Simulation summary

At the LAK ΔSCF on r2SCAN geometries level, an O atom (bonded to 3 Al at 1.73 to 1.82 Å; 2.8 Å from the defect's centre; 3.3 Å into the amorphous Al2O3 from the electrode's outer plane) at N on O's site (1.2 Å outside the electrode's outer plane) in a stack of W(110)/a-Al2O3/W(110) stack with 6.2 extra O atoms per nm² (remark: atoms' shifts narrowly missed their lab check; one small model of the interface; the stack has a lower, rebuilt form) shows a core-level O 1s binding-energy shift (relative to the same atom without the defect) of -0.19 eV.

At the HSE06 ΔSCF on r2SCAN geometries level, an O atom (neighbours Ga at 1.84 Å (which has 4 O), Ga at 1.87 Å (3 O), Zn at 1.95 Å (4 O); 2.62 Å from the defect) at an O vacancy holding two H (charge 0; as two H on metals; the missing O was bonded to 2 Ga and 1 Zn; nearest metals Ga at 1.7 Å, Ga at 1.9 Å, Zn at 2.0 Å, Zn at 3.0 Å and Ga at 3.1 Å) in a-Ga-Zn-O (cation ratio Ga:Zn = 2:1) (remark: not checked against measurements; a learned potential made the glass) shows a core-level O 1s binding-energy shift (relative to its element's mean in the defect-free film) of -0.08 eV.

According to HSE06 ΔSCF, an O atom (bonded to 2 Si at 1.61 to 1.62 Å with an angle of 131°; 2.6 Å from the defect's centre; 5.3 Å into the amorphous SiO2 from the interface) at an O dangling bond (backed by one Si) with F in place of the O (charge 0; 5.8 Å into the amorphous SiO2 from the interface) in a stack of SiO2 on Si0.75Ge0.25(110) strained to Si (remark: atoms' shifts narrowly missed their lab check; one small model of the interface) has a core-level O 1s binding-energy shift (relative to the same atom without the defect) of 0.27 eV.

According to PBEsol ΔSCF on HSE06 geometries, an O atom (bonded to 1 H at 0.99 Å and 3 Hf at 2.13 to 2.67 Å; bonded to the added H; 2.6 Å into the amorphous HfO2 from the interface) at interstitial H (charge +1; 1.7 Å into the amorphous HfO2 from the interface) in a stack of amorphous HfO2 film on amorphous InGaZnO4 (remark: atoms' shifts narrowly missed their lab check; one small model of the interface) has a core-level O 1s binding-energy shift (relative to the mean line inside the amorphous HfO2 without the defect) of 1.51 eV, an initial-state part of the O 1s shift (relative to the mean line inside the amorphous HfO2 without the defect) of 0.94 eV and a final-state (screening) part of the O 1s shift (relative to the mean line inside the amorphous HfO2 without the defect) of 0.57 eV.